Computed values

At the LDA level, a (101) slab of tetragonal U2BiN2 (I4/mmm) (7.4 Å thick) (remark: doubtful: it includes the strain energy of another functional's geometry) shows a γ_surf of 1.53 J/m2.

At the GAM level, an Au-for-Mg substitution (AuMg) (4-fold site) in hexagonal Mg6YAg4 (P-6m2) (substituted fraction x = 1/18) (remark: doubtful: it includes the strain energy of another functional's geometry) shows a substitution energy E_sub of -0.31 eV.

At the r2SCAN+SOC level, a (001) slab of monoclinic La4RuAu (C2/c) (12.2 Å thick) shows an electron work function of 2.56 eV.

According to PBEsol, Zr2Pt2GaSb (I-42d) has a calculated lowest direct bandgap of 1.071 eV.

At the HISS level, a (010) slab of monoclinic Cs4RuO4 (C2/m) (6.6 Å thick) shows a VBM depth below vacuum of 2.31 eV.

According to r2SCAN, Mn6FeCo3Ge6 (P312) has a DOS near EF (about ±0.4 eV) of 0.561 states/eV per atom, a spin polarization near the Fermi level of -42.28 % and a largest local spin magnetic moment μ_spin of 3.382 μ_B.

At the HISS level, the (11-20) surface of Ta2RuNiSi2 (R3m) (10.2 Å film) shows a calculated VBM–CBM gap of 0.15 eV.

According to PET-MAD-S 1.6 (machine-learned potential), a (110) slab of cubic SnPtGe (F-43m) (4.4 Å thick) has a γ_surf of 0.78 J/m2.

At the r2SCAN+SOC level, an Al-for-Pt substitution (AlPt) in cubic MgHfPtZn (F-43m) (dopant: Al, 25%) shows a DOS near EF (about ±0.4 eV) of 0.308 states/eV per atom.

According to PBEsol, rhombohedral Sr2RhGa (R3m) has a wavenumber of the lowest-lying optical phonon at the Brillouin zone centre (negative if imaginary) of 71.29 cm-1.

At the LDA level, a neutral Ag-on-W antisite defect (AgW) in cubic W3Ag (Pm-3m) (32-atom supercell) shows a DOS near EF (about ±0.4 eV) of 0.581 states/eV per atom.

At the r2SCAN level, Cd substituting for Pd in PdNi6 (I4/mmm) (1 in 5) shows a length of lattice vector a of 2.548 Å, a lattice parameter c of 24.44 Å, an avg. dopant–NN distance (12 neighbors) of 2.644 Å and a per-atom volume change ΔV/V0 of 0.860 %.

According to HSE06, a (100) film of TiCo4Ge6 (about 9 Å thick (on the ordered crystal's own axes), with Pd for the outermost Co) has an electron work function of 4.60 eV.

According to WC, the (010) surface of Ga4BNP4 (Cm) (3.6 Å film) (remark: doubtful: it includes the strain energy of another functional's geometry) has a γ_surf of 0.59 J/m2.

According to vdW-DF2, Sb substituting for Po in Rb2PoBr6 (Fm-3m) (1 in 4) has a total spin magnetic moment of the cell of 0.997 μ_B and a largest local spin magnetic moment μ_spin of 0.157 μ_B.

According to r2SCAN, a neutral Zr vacancy (VZr) in monoclinic ZrSnS3Se (C2/m) (24 atoms per supercell, pure elements as reference) has a formation energy E_f of 7.91 eV.

At the PBEsol level, a (001) slab of B1 ThC (13.2 Å thick) shows a γ_surf of 1.00 J/m2.

According to SCAN, orthorhombic Sc4B7C (Pmm2) (middle pair) (remark: doubtful: it includes the strain energy of another functional's geometry) has a binding energy Eb of the defect pair (negative for attraction) of 0.131 eV.

According to HSE06, a Nb-for-Sc substitution (NbSc) (13-fold site) in tetragonal Sc3CoAu2 (P4/mmm) (substituted fraction x = 1/12) (remark: doubtful) has a total spin magnetic moment of the cell of 3.301 μ_B.

At the HSE06 level, a neutral V-on-Mg antisite in Mg2VO3 (C2/m) (48-atom cell) (remark: doubtful: the run may have ended in a false, metastable or unconverged electronic or spin state) shows a calculated largest gap near EF of 2.990 eV, a calculated energy gap between occupied and unoccupied states of 2.990 eV and a total spin magnetic moment of the cell of 1 μ_B.

At the WC level, a (100) slab of orthorhombic Mg2Cd2HgTe5 (Imm2) (9.2 Å thick) shows an electron affinity of 3.84 eV.

According to PBEsol, a (010) slab of monoclinic Mg2Zn2Se3Te (Cm) (8.3 Å thick) has an electron affinity of 3.62 eV.

According to GAM, monoclinic Na3Cu2SbO6 (C2/m) (remark: not the ground state; doubtful) has a calculated largest gap near EF of 0.916 eV.

At the r2SCAN level, a (110) slab of tetragonal ZrNb3C2N2 (P4/mmm) (6.7 Å thick) (remark: doubtful) shows a DOS near EF (about ±0.2 eV) of 0.375 states/eV per atom.